{"formula": "amorphous ternary oxide containing gallium and zinc in a mole ratio of 5 to 1", "case": "Ga atom (neighbours O at 1.82, 1.85, 1.93 and 2.12 Å; nearest metal Ga at 2.78 Å; 1.74 Å from the defect) with the most spin in its sphere at an O vacancy (charge +1; the missing O was bonded to 2 Ga and 1 Zn; nearest metals Ga at 1.6 Å, Ga at 1.7 Å, Zn at 2.2 Å, Ga at 2.9 Å and Ga at 3.2 Å)", "xc": "HSE06 on r2SCAN geometries", "remark": "a learned potential made the glass; this form is never the stable one in HSE06", "integrated s spin density within the atom's PAW sphere [electrons]": 0.065, "l = 1 projected spin population in the atom's PAW augmentation sphere [electrons]": 0.057, "d contribution to the atomic spin moment inside the PAW sphere [electrons]": 0.013}
{"formula": "amorphous In-Ga-Zn oxide (In:Ga:Zn = 1:1:4)", "case": "Zn atom (neighbours O at 1.93, 1.96 and 2.02 Å; nearest metal Zn at 2.99 Å; 2.16 Å from the defect) at an O vacancy (charge +1; the missing O was bonded to 1 In, 1 Ga and 2 Zn; nearest metals Ga at 1.8 Å, Zn at 2.2 Å, In at 2.5 Å, Zn at 2.6 Å and Zn at 3.2 Å)", "xc": "LAK on r2SCAN geometries", "remark": "a learned potential made the glass; this form is never the stable one in HSE06", "integrated s spin density within the atom's PAW sphere [electrons]": 0.019, "l = 1 projected spin population in the atom's PAW augmentation sphere [electrons]": 0.020, "d contribution to the atomic spin moment inside the PAW sphere [electrons]": 0.007}
{"formula": "amorphous indium gallium zinc oxide with an atomic ratio of In:Ga:Zn = 1:3:6", "case": "In atom (neighbours O at 2.06, 2.10, 2.11, 2.27 and 2.27 Å; nearest metal Zn at 3.03 Å; 2.48 Å from the defect) at an O vacancy (charge +1; the missing O was bonded to 3 In and 1 Zn; nearest metals In at 2.3 Å, Zn at 2.5 Å, In at 2.5 Å, In at 2.6 Å and In at 3.0 Å)", "xc": "HSE06 on r2SCAN geometries", "remark": "a learned potential made the glass; it may ionize in a larger cell; this form is never the stable one in HSE06", "integrated s spin density within the atom's PAW sphere [electrons]": 0.004, "l = 1 projected spin population in the atom's PAW augmentation sphere [electrons]": 0.000, "d contribution to the atomic spin moment inside the PAW sphere [electrons]": 0.000}
{"formula": "amorphous InGaZnO₄ cooled from the melt at 270 K/ps", "case": "In atom (neighbours O at 2.05, 2.08, 2.10 and 2.24 Å; nearest metal Ga at 2.94 Å; 2.4 Å from the defect) at an O vacancy (charge +1; the missing O was bonded to 2 In and 1 Ga; nearest metals In at 1.1 Å, In at 2.4 Å, Ga at 2.9 Å, Ga at 3.3 Å and Zn at 3.7 Å)", "xc": "LAK on r2SCAN geometries", "remark": "a learned potential made the glass; the structure isn't a minimum in HSE06; this form is never the stable one in HSE06", "integrated s spin density within the atom's PAW sphere [electrons]": 0.038, "l = 1 projected spin population in the atom's PAW augmentation sphere [electrons]": 0.044, "d contribution to the atomic spin moment inside the PAW sphere [electrons]": 0.009}
{"formula": "amorphous ternary oxide containing gallium and zinc in a mole ratio of 1 to 2", "case": "Zn atom (neighbours O at 1.88, 1.95, 2.00 and 2.02 Å; nearest metal Ga at 2.56 Å; 3.62 Å from the defect) at an O vacancy holding one H (charge 0; as H on metal; the missing O was bonded to 1 Ga and 2 Zn; nearest metals Zn at 1.4 Å, Zn at 2.0 Å, Ga at 2.6 Å, Ga at 3.2 Å and Zn at 3.5 Å)", "xc": "HSE06 on r2SCAN geometries", "remark": "a learned potential made the glass; this form is never the stable one in HSE06", "integrated s spin density within the atom's PAW sphere [electrons]": -0.001, "l = 1 projected spin population in the atom's PAW augmentation sphere [electrons]": -0.002, "d contribution to the atomic spin moment inside the PAW sphere [electrons]": 0.000}
{"formula": "amorphous ternary oxide containing indium and gallium in a mole ratio of 1 to 5", "case": "In atom (neighbours O at 2.10, 2.10, 2.15, 2.24, 2.25 and 2.32 Å; nearest metal Ga at 2.92 Å; 4.6 Å from the defect) at interstitial H (charge 0; as H on metal; nearest metals Ga at 2.2 Å, In at 2.8 Å, Ga at 2.8 Å, Ga at 3.0 Å and Ga at 3.1 Å)", "xc": "r2SCAN", "remark": "a learned potential made the glass; the structure isn't a minimum in HSE06; this form is never the stable one in HSE06", "integrated s spin density within the atom's PAW sphere [electrons]": 0.001, "l = 1 projected spin population in the atom's PAW augmentation sphere [electrons]": 0.002, "d contribution to the atomic spin moment inside the PAW sphere [electrons]": 0.001}
{"formula": "amorphous In-Ga-Zn oxide (In:Ga:Zn = 1:2:1)", "case": "In atom (neighbours O at 2.05, 2.14, 2.15, 2.18 and 2.35 Å; nearest metal Zn at 2.98 Å; 7.22 Å from the defect) at an O vacancy holding one H (charge 0; as H on metal; the missing O was bonded to 1 In, 1 Ga and 1 Zn; nearest metals In at 2.0 Å, Zn at 2.1 Å, Ga at 2.5 Å, Ga at 3.2 Å and Zn at 3.5 Å)", "xc": "HSE06 on r2SCAN geometries", "remark": "a learned potential made the glass; this form is never the stable one in HSE06", "integrated s spin density within the atom's PAW sphere [electrons]": 0.001, "l = 1 projected spin population in the atom's PAW augmentation sphere [electrons]": 0.001, "d contribution to the atomic spin moment inside the PAW sphere [electrons]": 0.000}
{"formula": "amorphous ternary oxide containing gallium and zinc in a mole ratio of 1 to 1", "case": "Ga atom (neighbours O at 1.84, 1.84, 1.85 and 1.91 Å; nearest metal Ga at 3.12 Å; 4.7 Å from the defect) at an O vacancy (charge +1; the missing O was bonded to 2 Ga and 1 Zn; nearest metals Ga at 1.6 Å, Zn at 2.6 Å, Ga at 2.7 Å, Ga at 3.1 Å and Zn at 3.2 Å)", "xc": "HSE06 on r2SCAN geometries", "remark": "a learned potential made the glass; this form is never the stable one in HSE06", "integrated s spin density within the atom's PAW sphere [electrons]": 0.001, "l = 1 projected spin population in the atom's PAW augmentation sphere [electrons]": 0.001, "d contribution to the atomic spin moment inside the PAW sphere [electrons]": 0.001}